DFT results

Formula & Symmetry & Functional & Formation energy [eV/atom] \\
\hline
CuPt5S8 & F-43m & DFT (PBEsol) & -0.38 \\